Calculated properties

RPBE predicts that Al3Sc(111) / SiO2(0001) α-quartz (O-terminated) coincidence interface containing interstitial B (areal solute density 1/0.87 nm⁻², commensurate 3:4 surface cells, θ = 30°, ε(SiO2) = 1.7%, 1.7%) (remark: not checked against measurements; an idealized interface, with no sites tried inside the SiO2; the partner has distorted; depends on the coverage, as the displaced atoms near their own image; may depend strongly on the coverage; a lower structure may exist) has an energy of the solute at its most stable segregation site minus that at an interstitial site in bulk Al3Sc of -1.80 eV.

PBEsol predicts that interstitial B at the coincidence interface of Al3Sc(111) with Si-terminated 3C-SiC(111) (one solute atom per 1.16 nm², matched at 4:13 surface cells, rotated by 13.9°, SiC strained by 4.1% and 4.1%) (remark: not checked against measurements; an idealized interface, with no sites tried inside the SiC) has an energy of the solute at its most stable segregation site minus that at an interstitial site in bulk Al3Sc of -0.80 eV.